First-principles data

InAlSTe [Pm] | PBEsol | lowest zone-center optical phonon frequency (negative if imaginary): 38.18 1/cm | one-third of the trace of the high-frequency dielectric tensor: 13.40 | orientationally averaged refractive index in the long-wavelength limit: 3.661
rhombohedral Ba<sub>3</sub>Bi<sub>2</sub>Ca<sub>3</sub>H<sub>3</sub>Sb [R32], under 2 GPa pressure | MACE-MPA-0 (machine-learned potential) | lowest zone-center optical phonon frequency (negative if imaginary): 34.84 1/cm
tetragonal BGaP<sub>2</sub> [P-4m2] | PET-OMat-S (machine-learned potential) | lowest zone-center optical phonon frequency (negative if imaginary): 172.8 1/cm | mean phonon thermal conductivity κ<sub>ph</sub> at a temperature of 300 K: 70.94 W m⁻¹ K⁻¹ | phonon thermal conductivity perpendicular to the c-axis at 300 K: 78.39 W m⁻¹ K⁻¹ | lattice thermal conductivity κ<sub>L</sub> along c at 300 K: 56.03 W m⁻¹ K⁻¹ | average κ<sub>L</sub> at 300 K (isotopically pure): 77.31 W m⁻¹ K⁻¹
monoclinic BIn<sub>2</sub>NP<sub>2</sub> [Cm] | r²SCAN | lowest zone-center optical phonon frequency (negative if imaginary): 77.98 1/cm
cubic CSe [P2<sub>1</sub>3] | vdW-DF-C09 | lowest zone-center optical phonon frequency (negative if imaginary): 52.71 1/cm
tetragonal AsNbZr [I4/mmm], +1.6% equibiaxial strain in (001), other strain components zero | PET-OMAD-S (machine-learned potential) | lowest zone-center optical phonon frequency (negative if imaginary): 88.59 1/cm
orthorhombic C<sub>4</sub>Si<sub>3</sub>W [Amm2], (001)-plane biaxial strain: -4.5% | GFN1-xTB (tight binding) | lowest zone-center optical phonon frequency (negative if imaginary): 122.9 1/cm
tetragonal Al<sub>3</sub>MoZr<sub>4</sub> [I4/mmm] | PET-OMat-S (machine-learned potential) | lowest zone-center optical phonon frequency (negative if imaginary): 125.6 1/cm
Rb2Li2TeSe [Imma], +2% uniaxial strain along [001] | PBEsol | lowest zone-center optical phonon frequency (negative if imaginary): 55.48 1/cm | one-third of the trace of the high-frequency dielectric tensor: 4.404 | orientationally averaged refractive index in the long-wavelength limit: 2.099
trigonal As<sub>3</sub>Ga<sub>6</sub>PSb<sub>2</sub> [P3m1] | r²SCAN | lowest zone-center optical phonon frequency (negative if imaginary): 34.97 1/cm | mean phonon thermal conductivity κ<sub>ph</sub> at a temperature of 300 K: 20.83 W m⁻¹ K⁻¹ | phonon thermal conductivity perpendicular to the c-axis at 300 K: 24.30 W m⁻¹ K⁻¹ | average κ<sub>L</sub> at 300 K (isotopically pure): 21.29 W m⁻¹ K⁻¹
orthorhombic ordered Ta<sub>1.5</sub>Nb<sub>2.5</sub>Au [Amm2], under 4 GPa pressure | r²SCAN | lowest zone-center optical phonon frequency (negative if imaginary): 42.80 1/cm
monoclinic AgAuBa<sub>2</sub>Sb<sub>2</sub> [Pc], uniaxial strain ε = -0.5% along [100] | r²SCAN | lowest zone-center optical phonon frequency (negative if imaginary): 44.05 1/cm
scheelite SrWO4 [I41/a], +0.8% uniaxial strain along [110] | PBEsol | lowest zone-center optical phonon frequency (negative if imaginary): 69.66 1/cm | one-third of the trace of the high-frequency dielectric tensor: 3.619 | orientationally averaged refractive index in the long-wavelength limit: 1.902; vs lab value: unstrained SrWO4 (I41/a): refractive index 1.8719 (at 589 nm, along c)
hexagonal CNbSiZr [P6<sub>3</sub>mc] | MACE-MPA-0 (machine-learned potential) | lowest zone-center optical phonon frequency (negative if imaginary): 87.91 1/cm
rhombohedral ordered CdS<sub>0.5</sub>Se<sub>0.5</sub> [R3m] | PBEsol | lowest zone-center optical phonon frequency (negative if imaginary): 36.92 1/cm | mean phonon thermal conductivity κ<sub>ph</sub> at a temperature of 300 K: 8.905 W m⁻¹ K⁻¹ | phonon thermal conductivity perpendicular to the c-axis at 300 K: 8.261 W m⁻¹ K⁻¹ | lattice thermal conductivity κ<sub>L</sub> along c at 300 K: 10.19 W m⁻¹ K⁻¹ | average κ<sub>L</sub> at 300 K (isotopically pure): 9.182 W m⁻¹ K⁻¹
tetragonal ordered Ga<sub>0.2</sub>Al<sub>0.8</sub>N [I-4], under 10 GPa pressure | r²SCAN | lowest zone-center optical phonon frequency (negative if imaginary): 263.2 1/cm | mean phonon thermal conductivity κ<sub>ph</sub> at a temperature of 300 K: 127.5 W m⁻¹ K⁻¹ | phonon thermal conductivity perpendicular to the c-axis at 300 K: 131.2 W m⁻¹ K⁻¹ | lattice thermal conductivity κ<sub>L</sub> along c at 300 K: 120.0 W m⁻¹ K⁻¹ | average κ<sub>L</sub> at 300 K (isotopically pure): 132.8 W m⁻¹ K⁻¹